monoclinic ZnCd2S3 (#8), neutral Zn vacancy (VZn) (site 2 of 2), 36-atom cell, from the pure elements | PBEsol+D3(BJ) (remark: doubtful: it includes the strain energy of another functional's geometry) | ΔEf: 4.2 eV
trigonal Zn2AgAu2Sr(10-10) (#164), 3.9 Å film | HSE (remark: doubtful) | N(E) within ~0.2 eV of EF: 0.219 states/eV per atom
Pd2SnP (Pnma), As substituting for P, 1 in 8 | HISS | N(E) within ~0.4 eV of EF: 0.215 states/eV per atom
monoclinic AgMgCsSe2 (#12) | r²SCAN | lattice parameter a: 6.407 Å | b: 14.73 Å | cell length c: 6.464 Å
tetragonal Ag3PdSc4 (#123) | r²SCAN | formation energy from the elements: -0.4 eV per atom
rhombohedral PdTe (palladium monotelluride) (#160), neutral Pd self-interstitial (Pd_i), 30-atom cell, Te-rich | GGA-PBEsol | ΔEf: 0.9 eV
tetragonal Zn4YSr3(110) (#123), 10.6 Å film | HISS (remark: doubtful: it includes the strain energy of another functional's geometry) | γ_surf: 0.6 J/m^2
rhombohedral Zn2Cd2Se3Te (#160) | SevenNet-0 (machine-learned potential) | elastic stiffness c44: 12.99 GPa | ν_VRH: 0.350 | polycrystalline longitudinal elastic wave velocity vl: 3.526 km s⁻¹ | S-wave velocity of the polycrystalline material: 1.693 km s⁻¹ | elastic Debye temperature θD: 186.1 K